First-principles data

With v2-sregTM, we obtain for Ir₃RuO₈ (space group R3̄, No. 148) (remark: doubtful: the average over energy may be far from the value at the Fermi level itself, and can even change the other way) an average DOS within approximately ±0.4 eV of the Fermi level of 0.614 states/eV per atom.

With r2SCAN+D3(BJ), we obtain for MoVSe₄ (space group Pm, No. 6) a formation energy from the elements of -0.75 eV/atom.

With HSE03, we obtain for Fe₃As (101̄0) (space group P6₃/mmc, No. 194) (13.0 Å slab) a net spin moment of 2.12 μB per atom.

Calculations on Ni incorporated on the Cu sublattice (next to 3 Ag and 9 Cu) in Co₂AgCu₃ (space group P3m1, No. 156) (16.7% Ni substitution) with HISS (remark: doubtful: the cells may be in different spin or electronic states, so their differences needn't come from the stated change) yield an average DOS within approximately ±0.4 eV of the Fermi level of 0.252 states/eV per atom, an electron spin polarization in an energy window around EF of -14.21 %, a total magnetization of the cell of 8.381 Bohr magnetons and a largest single-site spin moment (m_max) of 2.174 Bohr magnetons.